Simulation summary

Compound  Space group  Method  Remark  Formation energy [eV per atom]
MgHg2Zn3Te6  P3m1  hybrid DFT (HSE06)  -  -0.55
Al₂S₂Se  No. 44  DFT (r2SCAN)  -  -1.17
Sn₅PbAs₆  No. 8  optB86b-vdW  doubtful: it includes the strain energy of another functional's geometry  0.00
Hf₃CN₂  No. 139  rSCAN  -  -1.80
ordered Ba₀.₅Sr₀.₅Ag₂  No. 71  DFT (LDA)  doubtful: it includes the strain energy of another functional's geometry  -0.21
Pt₅Pd  No. 65  MACE-MPA-0 (machine-learned potential)  -  -0.02
HfAg5  P4/mmm  DFT (LDA)  doubtful: it includes the strain energy of another functional's geometry  0.03
LaAg4  I4/mmm  DFT (LDA)  doubtful: it includes the strain energy of another functional's geometry  -0.13